Simulation summary

DD-PBE0 on HSE06 geometries predicts that Al on C's site next to Be on C's site in C (Fd-3m) (charge 0, spin 1/2, about Cs symmetry, nucleus: Be with 6 C at 1.63 to 1.89 Å and 1 Al at 1.94 Å, part of the defect, 3.4 Å from the atom with the most spin) has a ⁹Be isotropic hyperfine interaction constant a of 0.66 MHz, an axial hyperfine constant (A∥ − a_iso)/2 of the ⁹Be nucleus of -0.33 MHz, a ⁹Be nuclear quadrupolar coupling constant CQ of 1.54 MHz and an atomic spin population (Voronoi partitioning) of 0.009 electrons.
PBEsol on HSE06 geometries predicts that the Be–As complex (Be(Si)–As(Si)) in 4H-SiC (P63mc, #186) (4H polytype, charge 0, spin 1/2, on the hexagonal site of Si and the quasi-cubic site of Si, about C1 symmetry, nucleus: Be with 3 C at 1.81 to 1.84 Å, part of the defect, 2.26 Å from the atom with the most spin) has a ⁹Be isotropic hyperfine interaction constant a of 0.05 MHz, an axial hyperfine constant (A∥ − a_iso)/2 of the ⁹Be nucleus of -1.18 MHz, a ⁹Be nuclear quadrupolar coupling constant CQ of 1.43 MHz and an atomic spin population (Voronoi partitioning) of 0.052 electrons.
PBEsol on HSE06 geometries gives the Be–Al complex (Be(Ga)–Al(Ga)) in beta-Ga2O3 (C2/m, #12) (charge +1, spin 1, on the Ga site with 4 O at a mean 1.84 Å and the Ga site with 6 O at a mean 2.00 Å, about C1 symmetry, nucleus: Be with 4 O at 1.59 to 1.80 Å, part of the defect, 1.8 Å from the atom with the most spin) a ⁹Be isotropic hyperfine interaction constant a of 2.45 MHz, an axial hyperfine constant (A∥ − a_iso)/2 of the ⁹Be nucleus of 0.41 MHz, a ⁹Be nuclear quadrupolar coupling constant CQ of -0.77 MHz and an atomic spin population (Voronoi partitioning) of -0.012 electrons.
PBEsol on HSE06 geometries predicts that the Fe–Be complex (Fe(Ga)–Be(Ga)) in wurtzite GaN (charge 0, spin 3, about C1 symmetry, nucleus: Be with 3 N at 1.71 to 1.72 Å, part of the defect, 3.16 Å from the atom with the most spin) (remark: a state with opposed spins is lower; not HSE06's ground state; not a gapped ground state in this method) has a ⁹Be isotropic hyperfine interaction constant a of -0.75 MHz, an axial hyperfine constant (A∥ − a_iso)/2 of the ⁹Be nucleus of -0.27 MHz, a ⁹Be nuclear quadrupolar coupling constant CQ of 1.95 MHz and an atomic spin population (Voronoi partitioning) of 0.024 electrons.